Simulation summary

Within r2SCAN, an In atom (with a share of the trapped electrons; neighbours O at 2.13, 2.15, 2.18 and 2.53 Å; nearest metal In at 2.82 Å; 3.31 Å from the defect) at interstitial H (charge -1; as a hydroxyl; nearest metals In at 2.3 Å, Ga at 2.5 Å, In at 2.5 Å, Ga at 2.8 Å and Zn at 3.0 Å) in amorphous InGaZnO4 quenched at 3 K/ps (remark: not checked against measurements; a learned potential made the glass; metals trap two of the electrons, and in HSE06 such forms are almost never as stable as charge +1; without the cell's charged background, about 0.2 eV higher per unit of positive charge; with the core hole its sign may differ) is found to have an initial-state In 1s binding-energy shift (relative to its element's mean in the defect-free film) of 0.03 eV and an initial-state In 1s binding-energy shift (relative to the same atom without the defect) of 0.27 eV. Within r2SCAN on r2SCAN+rVV10 geometries, the reaction Si-O + H2O → Si-OH + H-O of one molecule with one Si-O bond in SiO2 in a low-density amorphous state (one typical bond, r = 1.61 Å, θ(Si–O–Si) = 146°, nearest neighbors of attacked Si: 4 O, of leaving O: 2 Si) (remark: the same calculation in r2SCAN+rVV10 missed its lab check on reaction energies; the glass is a bond-switching model) is found to have a reaction energy (from the free gas and the empty glass, negative if favourable) of 0.50 eV.